First-principles data

At the RPBE on rescaled r²SCAN geometries level, a free-standing 0.42 nm thick (100) film of Cu3Al (Pmmn) (with the a axis shorter than b, 2 atomic layers, 300 K, current along [010]) (remark: not checked against measurements) shows a G_ball/W of 6.05 G₀/nm, a Sharvin conductance per unit area of 1.09 ×10¹⁵ S/m², an area-normalized ballistic conductance relative to bulk of 1.15 and a ratio of electrical conductivity to that of the bulk for a common constant relaxation time of 1.02.
According to r²SCAN with semicore states, a Ga atom (bonded to 4 O at 1.80 to 1.98 Å) in amorphous mixed oxide of indium, gallium and zinc in the atomic proportions 2:3:1 (defect-free quenched configuration #6) (remark: such values missed their lab check; a learned potential made the glass) has a ⁷¹Ga quadrupole coupling constant (C_Q) of 26.9 MHz.
According to LAK + Landauer transport, magnesium at the Σ19 (331)[1-10] symmetric tilt grain boundary in fcc aluminum (substitutional at Al site, 2.88 solute atoms/nm²) (remark: the same calculation in r2SCAN missed its lab check on pure metals' clean boundaries; may not be converged) has an additional specific resistance due to the solute of 0.059 fΩ m², a RA product of 0.441 fΩ m², an electron reflection coefficient R (mean) of 37.2 % and a conductance per area from the Landauer formula of 0.8446 ×10¹⁵ S/m².
At the PBEsol ΔSCF on r²SCAN+rVV10 geometries level, a Cl atom (bonded to Ta; Cl-Ta 2.32 Å) of intact adsorbed TaCl5 on bare monoclinic-phase HfO₂ (-111) substrate (at a coverage of 0.76/nm²) (remark: not checked against measurements) shows a Cl 2p3/2 core-level shift vs. the mean of the 5 Cl atoms bonded to Ta in gas-phase TaCl₅ of -2.14 eV.
At the r²SCAN level, an O dangling bond (backed by one Si) with added CH3 near the interface of SiO2 on Si0.75Ge0.25(001) strained to Si (5.4 Å into the amorphous SiO2 from interface 1) (remark: one site in one model; the site was built around H, so may be tight; a lower structure may be missing; not checked against measurements) shows a passivation reaction energy (negative if exothermic) exchanging atoms with graphite and H2 molecules (Fermi level at mid-gap of Si0.75Ge0.25) of -1.95 eV and an energy of passivation by CH₄ with release of 1/2 H₂ (exothermic if negative), Fermi level at mid-gap of Si₀.₇₅Ge₀.₂₅ of -0.71 eV.
At the PBEsol level, the band of the umbrella of CH3 bonded to N (6 modes per cell) at the reacting site after the step O-H* + HfCp(NMe2)3 → O-Hf(NMe2)3* + CpH on α-cristobalite SiO2(101) with 4.9 single silanols per nm² (1.6 nm² cell) (remark: such values missed their lab check in r2SCAN+rVV10; the product may have lower forms) shows a harmonic vibrational frequency (intensity-weighted average) of 1372 1/cm.
According to rev-vdW-DF2, an ordered monolayer of the carboxylic acid C7H5F9O2 (R-COOH → RCOO* + ½ H2, R = 1H,1H,2H,2H-perfluorohexyl) on uncoated RuAl(110) substrate (3.19 × 10¹⁴ molecules/cm², 2 per cell) (remark: r2SCAN+rVV10's magnetism here may be an artefact) has a number of gauche dihedrals in the tail chains of 0 per cell, an average number of bonds between adsorbate and surface, N_b of 2 per molecule and a mean bonding distance between oxygen in the molecule and ruthenium in the surface of 2.11 angstrom.
According to HISS, O interstitial near the o-Hf₀.₅Zr₀.₅O₂(100)/a-Al₂O₃ interface (on the a-Al₂O₃ side, 4.4 Å from interface 1, bonds to Al: 3 at charge 0, 3 at charge -2) (remark: one site in one model; a metastable level in HSE06; the defect moves or rebonds away from this site; a charge may be bound only by the small cell; its depth differs with its charge; the same calculation in HSE06 missed its lab check) has a (0/-1) charge transition level above the VBM of orthorhombic Hf₀.₅Zr₀.₅O₂ of 3.78 eV.